Calculations on monoclinic Al2In2BP5(0 1 0) (Cm) (3.8 Å film) with DFT-PBE yield an ionization energy of 5.67 eV.

With HSE06@PBE, we obtain for the (010) surface of Ga2AlPAs2 (Imm2) (8.0 Å film) an ionization energy of 5.56 eV.

Calculations on a 2D slab of tungsten disulphide with RPBE yield an ionization energy of 5.63 eV.

With DFT-r2SCAN, we obtain for a 2D slab of WMoS3Se (remark: doubtful) an ionization energy of 6.07 eV.

With DFT-r2SCAN, we obtain for a 2D slab of silicon phosphide an ionization energy of 6.03 eV.

Calculations on a (1 0 0)-oriented surface of tetragonal PbSn4Se5 (lead tin selenide) (I4/mmm) (8.5 Å film) with r2SCAN+rVV10 yield an ionization energy of 4.65 eV.

Calculations on a 2D slab of hexagonal boron nitride (P-6m2) (4 layers) with DFT-PBEsol (remark: doubtful) yield an ionization energy of 5.95 eV.

Calculations on a (1 0 0)-oriented surface of orthorhombic HfSnO4 (hafnium tin oxide) (Cmmm) (10.2 Å film) with DFT-PBEsol yield an ionization energy of 7.36 eV.